* SnPbGe2Si8 (P1), -1.2% biaxial strain in the (010) plane: MN15 calculated direct gap Eg,dir 2.145 eV
* Be₅Cd₂Te₇ (R3m): DFT-PBEsol orientationally averaged effective hole mass (harmonic average) 0.370 m_e